Crystal  Space group  Theory  Remark  Result
SnMoS3Se  #12  rev-vdW-DF2  -  electronic DOS in a window of about ±0.4 eV centered on the Fermi energy 0.481 states/eV per atom
BeCu2SnSe4  #40  DFT-PBEsol  doubtful: it relaxed to a cell whose proportions differ from the given one's by over 8%  electronic DOS in a window of about ±0.4 eV centered on the Fermi energy 0.328 states/eV per atom; total energy with respect to the I-4-ordered phase 65.73 meV per atom
TiNiPb  #63  DFT-r2SCAN  doubtful: the average over energy may be far from the value at the Fermi level itself, and can even change the other way  electronic DOS in a window of about ±0.4 eV centered on the Fermi energy 0.794 states/eV per atom
NbTiSn2Se8  #12  OFR2  -  electronic DOS in a window of about ±0.4 eV centered on the Fermi energy 0.421 states/eV per atom